Calculated properties

Ca2MgCrN4 (Pmn21) | DFT-r2SCAN | minimum chromium–nitrogen bond distance d_min: 1.70 Å | minimum magnesium–nitrogen bond distance d_min: 2.02 Å | minimum calcium–nitrogen bond distance d_min: 2.25 Å
tetragonal ScV2O4 (I41/amd) | DFT-r2SCAN | minimum scandium–oxygen bond distance d_min: 1.98 Å | minimum vanadium–oxygen bond distance d_min: 2.06 Å
orthorhombic BaCrO4 (Pnma) | DFT-r2SCAN | minimum chromium–oxygen bond distance d_min: 1.63 Å | minimum barium–oxygen bond distance d_min: 2.74 Å
Cs4KLiFe2F12 (R-3m) | r2SCAN+U | minimum iron–fluorine bond distance d_min: 1.92 Å | minimum lithium–fluorine bond distance d_min: 2.03 Å | minimum potassium–fluorine bond distance d_min: 2.54 Å | minimum cesium–fluorine bond distance d_min: 3.16 Å
monoclinic Cu2BS3 (Cc) | DFT-r2SCAN | minimum boron–sulfur bond distance d_min: 1.91 Å | minimum copper–sulfur bond distance d_min: 2.23 Å
orthorhombic ordered Sr0.5Ca0.5CO3 (Pmc21) | DFT-r2SCAN | minimum carbon–oxygen bond distance d_min: 1.26 Å | minimum calcium–oxygen bond distance d_min: 2.37 Å | minimum strontium–oxygen bond distance d_min: 2.56 Å
trigonal TlLaSnBr6 (P-31c) | r2SCAN+rVV10 | minimum lanthanum–bromine bond distance d_min: 2.95 Å | minimum tin–bromine bond distance d_min: 2.96 Å | minimum thallium–bromine bond distance d_min: 3.27 Å
monoclinic Ga4SnS7 (Pc) | DFT-r2SCAN | minimum gallium–sulfur bond distance d_min: 2.22 Å | minimum tin–sulfur bond distance d_min: 2.65 Å
orthorhombic Y2Si(PO4)2(P2O7) (P21212) | DFT-r2SCAN | minimum phosphorus–oxygen bond distance d_min: 1.49 Å | minimum silicon–oxygen bond distance d_min: 1.62 Å | minimum yttrium–oxygen bond distance d_min: 2.21 Å
Sr3HoRhO6 (R-3c) | DFT-r2SCAN | minimum rhodium–oxygen bond distance d_min: 2.08 Å | minimum holmium–oxygen bond distance d_min: 2.26 Å | minimum strontium–oxygen bond distance d_min: 2.52 Å
monoclinic Tb(OH)2Cl (P21/m) | r2SCAN+rVV10 | minimum oxygen–hydrogen bond distance d_min: 0.97 Å | minimum terbium–oxygen bond distance d_min: 2.33 Å | minimum hydrogen–chlorine bond distance d_min: 2.44 Å
trigonal Sr2(CN2)F2 (P-3m1) | DFT-r2SCAN | minimum carbon–nitrogen bond distance d_min: 1.23 Å | minimum strontium–fluorine bond distance d_min: 2.50 Å